At the PBEsol against the same mixture relaxed again level, LiMgPdSb (#216) (compare: mixture) shows a formation energy with respect to competing phases (PBEsol) of 49 meV/atom.

At the PBEsol against the same mixture relaxed again level, TaGe (#198) (compare: mixture) shows a formation energy with respect to competing phases (PBEsol) of -27 meV/atom.

According to PBEsol against the same mixture relaxed again, Zr2V2C3 (#12) (compare: mixture) has a formation energy with respect to competing phases (PBEsol) of -8 meV/atom.

At the PBEsol against the same mixture relaxed again level, TiSi2-type TiGe2 (compare: mixture) shows a formation energy with respect to competing phases (PBEsol) of -60 meV/atom.